PBEsol gives Sn2PbCdS4 [Cmmm] a lowest q = 0 optical phonon frequency ν_opt (minus sign if imaginary) of 38.16 cm^-1.
BEEF-vdW predicts that ordered LaCd0.5Zn0.5AsO [P-4m2, #115] has a lowest q = 0 optical phonon frequency ν_opt (minus sign if imaginary) of 56.51 cm^-1.
PET-OMat-S (machine-learned potential) predicts that AlMnNi2C [P4/mmm, #123] has a lowest q = 0 optical phonon frequency ν_opt (minus sign if imaginary) of 123.2 cm^-1.
SevenNet-0 (machine-learned potential) predicts that BaCdAsF [P4/nmm, #129] (with the lattice vectors of BaCdSbF) has a lowest q = 0 optical phonon frequency ν_opt (minus sign if imaginary) of 28.00 cm^-1.
EAM (force field) gives Co3Pt3Cu [Cm] a lowest q = 0 optical phonon frequency ν_opt (minus sign if imaginary) of 65.18 cm^-1.
MACE-MPA-0 (machine-learned potential) gives AlSiSb [P-3m1] a lowest q = 0 optical phonon frequency ν_opt (minus sign if imaginary) of 47.84 cm^-1.
PET-OMat-S (machine-learned potential) predicts that cubic Laves phase HfMo2 has a lowest q = 0 optical phonon frequency ν_opt (minus sign if imaginary) of 136.8 cm^-1.
MACE-MPA-0 (machine-learned potential) gives Mg5Ir6Al [Immm, #71] a lowest q = 0 optical phonon frequency ν_opt (minus sign if imaginary) of 58.28 cm^-1.
PBEsol predicts that MgS [P63mc] (started as P63mc) has a lowest q = 0 optical phonon frequency ν_opt (minus sign if imaginary) of 59.35 cm^-1, a ⟨ε_∞⟩ of 4.117, an orientationally averaged refractive index in the long-wavelength limit of 2.029 and an extraordinary minus ordinary refractive index of 0.013. In experiments on MgS (Fm-3m), the refractive index is 2.268 (at 589 nm, 298 K). In experiments on MgS (rock-salt, Fm-3m), the electronic permittivity is 5.11.
BEEF-vdW gives ScTaN2O [P4mm, #99] a lowest q = 0 optical phonon frequency ν_opt (minus sign if imaginary) of 71.05 cm^-1.
MACE-MPA-0 (machine-learned potential) predicts that Zr2Co2Ni [Immm, #71] has a lowest q = 0 optical phonon frequency ν_opt (minus sign if imaginary) of 109.8 cm^-1.
PET-MAD-S 1.6 (machine-learned potential) predicts that BaYSb [I4/mmm, #139] has a lowest q = 0 optical phonon frequency ν_opt (minus sign if imaginary) of 58.93 cm^-1.
MACE-MPA-0 (machine-learned potential) gives Y2Zr2Se3S3 [Pm] a lowest q = 0 optical phonon frequency ν_opt (minus sign if imaginary) of 66.54 cm^-1.
rVV10 predicts that HfSnMnN [Cmcm, #63] has a lowest q = 0 optical phonon frequency ν_opt (minus sign if imaginary) of -204.4 cm^-1.
MACE-MPA-0 (machine-learned potential) predicts that V3Hf2Ta3C8 [P2/m, #10] has a lowest q = 0 optical phonon frequency ν_opt (minus sign if imaginary) of 93.59 cm^-1.
PBEsol predicts that ordered SnS0.25Se0.5Te0.25 [P4/mmm, #123] has a lowest q = 0 optical phonon frequency ν_opt (minus sign if imaginary) of -73.51 cm^-1.